compound; space group; system; theory; remark; result
tetragonal Ga₂NY₄; #139; -; PBEsol; -; "density of states within about 0.2 eV of the Fermi level 0.500 states/eV per atom; shear modulus (Hill average) 36.00 GPa; Young's modulus (Hill average) 93.65 GPa; elastic constant C11 174.2 GPa; elastic constant C12 27.65 GPa; elastic constant C13 44.16 GPa"
orthorhombic Pd₅Ta; #65; -; HSE06; -; density of states within about 0.2 eV of the Fermi level 0.356 states/eV per atom
NiSnIn; Imma; -; LDA; -; density of states within about 0.2 eV of the Fermi level 0.477 states/eV per atom
tetragonal C₄NbTa₅; #83; -; r2SCAN+SOC; -; density of states within about 0.2 eV of the Fermi level 0.389 states/eV per atom
Ta2Pd; P4/nmm; +0.75% shear strain between [001] and [100]; PBEsol; -; "density of states within about 0.2 eV of the Fermi level 0.807 states/eV per atom; energy relative to the unstrained cell 0.296 meV/atom; shear stress 0.741 GPa"
hexagonal IrRu₇; #187; -; vdW-DF2; -; density of states within about 0.2 eV of the Fermi level 0.951 states/eV per atom
CaRh2O6; P-31m; -; LDA; -; "density of states within about 0.2 eV of the Fermi level 0.919 states/eV per atom; spin polarisation near the Fermi level 28.68 %; largest spin moment on one atom 0.426 μB"
trigonal Sb₂Sn₃; #164; -; SCAN; -; density of states within about 0.2 eV of the Fermi level 0.464 states/eV per atom
trigonal Ge₂Si₃Sn₃; #156; at 1 gigapascals; HSE06; -; density of states within about 0.2 eV of the Fermi level 0.100 states/eV per atom
orthorhombic IrPt₅Si₃; #38; -; PBEsol; -; "density of states within about 0.2 eV of the Fermi level 0.433 states/eV per atom; shear modulus (Hill average) 31.57 GPa; Young's modulus (Hill average) 90.52 GPa; Poisson's ratio (Hill average) 0.433; longitudinal speed of sound in a polycrystal 4.081 km/s; transverse speed of sound in a polycrystal 1.399 km/s"
tetragonal In₂Mg₆Sr; #123; -; PBEsol+U; -; density of states within about 0.2 eV of the Fermi level 0.409 states/eV per atom
orthorhombic CSi₃; #31; under biaxial strain of -1% in the (100) plane; AM05; -; "density of states within about 0.2 eV of the Fermi level 0.096 states/eV per atom; energy relative to the unstrained cell 2.655 meV/atom; mean in-plane stress, positive in tension -3.059 GPa"
tetragonal Ca₂LaNiSr; #123; under biaxial strain of -1.5% in the (100) plane; vdW-DF-cx; -; "density of states within about 0.2 eV of the Fermi level 0.769 states/eV per atom; energy relative to the unstrained cell 3.227 meV/atom; mean in-plane stress, positive in tension -1.030 GPa"
rock-salt OTa; -; -; MS2; -; "density of states within about 0.2 eV of the Fermi level 0.629 states/eV per atom; mean Fermi velocity 8.196 10⁵ m/s"
tetragonal CaIrLa; #107; -; r2SCAN; doubtful; "density of states within about 0.2 eV of the Fermi level 0.627 states/eV per atom; mean Fermi velocity 2.429 10⁵ m/s"
CdZn2WAs4; I-42m; -; r2SCAN+SOC; -; density of states within about 0.2 eV of the Fermi level 0.136 states/eV per atom